Crystal	Space group	System	Theory	Remark	Result
4H-CSi	No. 186	H–H defect pair (H_i–H_i)	r2SCAN	-	ε(+2/0) − Ev 0.40 eV; ε(0/-2) − Ev 2.34 eV
SrPtIn	Pnma	dilute Si solute	r2SCAN	it replaces In; with a chemical potential of -0.7 eV for the replaced atom	impurity solution energy relative to its pure element -0.46 eV
(10-14) CrN2Sc surface	No. 166	outermost layer CrN2Sc, subsurface CrN2Sc	r2SCAN	-	displacement of surface nitrogen atoms away from the middle of the slab -0.02 Å; displacement of surface scandium atoms away from the middle of the slab 0.01 Å; displacement of surface chromium atoms away from the middle of the slab -0.14 Å
O2Si	No. 9	N dopant on an O site, 4a (0.44, 0.44, 0.02)	r2SCAN with HSE06 band edges	-	ZPL energy for hole capture by the -1 charge state 3.79 eV; relaxation energy for hole capture in charge state -1 1.30 eV; mean phonon energy Eph for capture of a hole by the -1 charge state 100 meV; lower bound on the electron–phonon coupling strength (Huang–Rhys S) for hole capture at defect charge -1 13.0; classical barrier ΔEb for non-radiative hole capture in the -1 charge state 1.19 eV; photoluminescence peak energy for radiative recombination of a valence-band hole with the defect in charge state -1 2.49 eV
ferroelectric LiTaO3	R3c	interstitial H, in the growth that favours it most	r2SCAN with HSE06 band edges	-	E_form at the VBM (q = +1) -2.52 eV; E_form at the VBM (q = -1) 6.63 eV
cubic diamond (C)	-	Ge–P defect pair (Ge_C–P_C)	r2SCAN	at or just beyond a band edge in HSE06	ε(0/-1) − Ev 4.77 eV
wurtzstannite Cu2Se4SiZn	-	N dopant on a Se site, under growth conditions most conducive to the defect, on the 2a site at (0, 0.68, 0.35)	r2SCAN with HSE06 band edges	further charges may be stable	ΔHf (EF = E_VBM + Eg/2) 2.27 eV
HfMn2Pt9	No. 123	Hf–Mn exchange defect, charge: 0	r2SCAN	-	ΔE for site exchange of a nearby atom pair -0.10 eV